Computed values

| Formula | System | Method | Remark | Energy relative to the start at s = 0.36 Å [meV per 10-atom cell] | Energy relative to the start at s = 0.79 Å [meV per 10-atom cell] | Energy relative to the start at s = 1.22 Å [meV per 10-atom cell] | Energy relative to the start at s = 1.55 Å [meV per 10-atom cell] | Energy relative to the start at s = 2.04 Å [meV per 10-atom cell] | Energy relative to the start at s = 2.34 Å [meV per 10-atom cell] |
|---|---|---|---|---|---|---|---|---|---|
| CuInP₂S₆-structured CuInP₂S₆ in the monolayer limit | at +4% biaxial strain, uniform polarization reversal at fixed lattice, starting with the dipole pointing up, s is the path length over all atoms | r2SCAN+rVV10 | not checked against measurements | 44.9 | 190.4 | 248.6 | 250.7 | 249.6 | 247.9 |